Computed values

Task: estimate the r²SCAN result for MgGa2SnO6 in R3.
Answer: optical permittivity ε_opt 3.85, ionic part of the relative permittivity 8.73, refraction index 1.96, birefringence Δn 0.033, reflectance R (hν < E_g) 0.106 and electronic contribution to the polarizability 12.1 Å³ per formula unit

Task: estimate the HSE06 result for MgZr(BO3)2 in R-3.
Answer: optical permittivity ε_opt 3.26, refraction index 1.81, birefringence Δn 0.115, reflectance R (hν < E_g) 0.082 and electronic contribution to the polarizability 10.1 Å³ per formula unit

Q: What does r²SCAN+U and HSE06 give for Na5V3F14 in Cccm (remark: has imaginary modes)?
A: The optical permittivity ε_opt is 2.09, the refraction index is 1.44, the birefringence Δn is 0.004, the reflectance R (hν < E_g) is 0.033, the electronic contribution to the polarizability is 17.4 Å³ per formula unit and the wavenumber of the highest-lying longitudinal polar phonon is 650 1/cm.

Q: What does r²SCAN+rVV10 and HSE06 give for CsFeS2 in Immm?
A: The optical permittivity ε_opt is 4.43, the ionic part of the relative permittivity is 3.16, the refraction index is 2.10, the birefringence Δn is 0.497, the reflectance R (hν < E_g) is 0.127 and the electronic contribution to the polarizability is 14.4 Å³ per formula unit.

Task: estimate the HSE06 result for orthorhombic CaPtP2O7 in Imma.
Answer: optical permittivity ε_opt 3.32, refraction index 1.82, birefringence Δn 0.228, reflectance R (hν < E_g) 0.085 and electronic contribution to the polarizability 14.5 Å³ per formula unit

As measured, Zn2In2O5 (phase not stated) has a refractive index of 2.4 (film, approximate value).
Task: estimate the r²SCAN result for rhombohedral Zn2In2O5 in R3m.
Answer: optical permittivity ε_opt 4.44, ionic part of the relative permittivity 9.55, refraction index 2.11, birefringence Δn 0.029, reflectance R (hν < E_g) 0.127 and electronic contribution to the polarizability 14.8 Å³ per formula unit

Experimentally, CuInSe2 (I-42d) has an electronic permittivity of 8.1 (high frequency). Experimentally, CuInSe2 (chalcopyrite, I-42d) has a refractive index of 2.7 (at 1400 nm, 300 K).
Task: estimate the r²SCAN and r²SCAN+rVV10 result for CuInSe2 in I-42m.
Answer: optical permittivity ε_opt 6.94, ionic part of the relative permittivity 3.90, refraction index 2.64, birefringence Δn 0.021, reflectance R (hν < E_g) 0.202 and electronic contribution to the polarizability 16.3 Å³ per formula unit

Q: What does HSE06 give for MnCr2O4 in Fd-3m?
A: The optical permittivity ε_opt is 4.43, the refraction index is 2.11, the birefringence Δn is 0.000, the reflectance R (hν < E_g) is 0.127 and the electronic contribution to the polarizability is 9.61 Å³ per formula unit.

Task: estimate the HSE06 result for orthorhombic Ca3Fe2N4 in Imm2.
Answer: optical permittivity ε_opt 5.75, refraction index 2.40, birefringence Δn 0.641, reflectance R (hν < E_g) 0.169 and electronic contribution to the polarizability 21.4 Å³ per formula unit

Task: estimate the r²SCAN result for monoclinic AgBiW2O8 (silver bismuth tungstate) in C2/m (remark: has imaginary modes).
Answer: optical permittivity ε_opt 5.20, ionic part of the relative permittivity 34.9, refraction index 2.28, birefringence Δn 0.104, reflectance R (hν < E_g) 0.152 and electronic contribution to the polarizability 22.4 Å³ per formula unit

Task: estimate the r²SCAN and r²SCAN+rVV10 result for orthorhombic Sr3As2 (strontium arsenide) in Pnma.
Answer: optical permittivity ε_opt 7.61, ionic part of the relative permittivity 8.92, refraction index 2.76, birefringence Δn 0.043, reflectance R (hν < E_g) 0.219 and electronic contribution to the polarizability 26.0 Å³ per formula unit

Q: What does HSE06 give for double perovskite Cs2NaHoCl6?
A: The optical permittivity ε_opt is 2.67, the refraction index is 1.63, the birefringence Δn is 0.000, the reflectance R (hν < E_g) is 0.058 and the electronic contribution to the polarizability is 25.5 Å³ per formula unit.